With PBEsol, we obtain for a substitutional As impurity at the S site (site 2 of 2) in rhombohedral ScIn3S6 [R3, no. 146] (1 in 18) (remark: doubtful) a M_tot per cell of 0.111 μ_B and a maximum spin magnetic moment on a single atom of 0.046 μ_B.
With mTASK, we obtain for a substitutional Sn impurity at the As site in hexagonal KAs4O6Br [P6/mmm, no. 191] (1 in 12) a M_tot per cell of 1 μ_B and a maximum spin magnetic moment on a single atom of 0.419 μ_B.
Calculations on a substitutional Sn impurity at the Sb site in trigonal RaSb2O6 [P-31m, no. 162] (1 in 12) with PBEsol (remark: doubtful: the cell isn't fully relaxed) yield a M_tot per cell of 1 μ_B and a maximum spin magnetic moment on a single atom of 0.092 μ_B.
With r2SCAN+rVV10, we obtain for P substituting for C in SnC2O4 [C2/c] (1 in 12) a M_tot per cell of 1 μ_B and a maximum spin magnetic moment on a single atom of 0.109 μ_B.
Calculations on a neutral Ga-on-As antisite (site 1 of 4) in Ga6AlAs4Sb3 [Cm] (42-atom cell) with r2SCAN (remark: doubtful: the moment doesn't fit the electron count, so bands are partly filled on this k-mesh) yield a M_tot per cell of 0.629 μ_B and a maximum spin magnetic moment on a single atom of 0.071 μ_B.
With r2SCAN, we obtain for a neutral S vacancy (next to 2 La, 1 Na and 3 Sr) in monoclinic NaSr2LaS4 [P2/m, no. 10] (32-atom cell) (remark: doubtful) a M_tot per cell of 0.109 μ_B and a maximum spin magnetic moment on a single atom of 0.021 μ_B.
With r2SCAN+D4, we obtain for a substitutional P impurity at the O site (site 2 of 4) in monoclinic CaAl2O4 [P21/m, no. 11] (12.5% P) (remark: doubtful: the moment doesn't fit the electron count, so bands are partly filled on this k-mesh) a M_tot per cell of 0.657 μ_B and a maximum spin magnetic moment on a single atom of 0.232 μ_B.
Calculations on neutral interstitial F in rhombohedral CaLa2CoO6 [R-3, no. 148] (30-atom cell) with HSE06 yield a M_tot per cell of 2 μ_B and a maximum spin magnetic moment on a single atom of 1.022 μ_B.